Calculated properties

crystal & case & functional & remark & shortest distance from the molecule's Cl to the surface's Si [Å] \\
\hline
bare Si0.5Ge0.5(100), with buckled dimers (p(2×2)) & SiH2Cl2 adsorbed, 1.22 nm² cell & r2SCAN+rVV10 & a lower, reacted state exists; one random arrangement of the alloy & 2.91 \\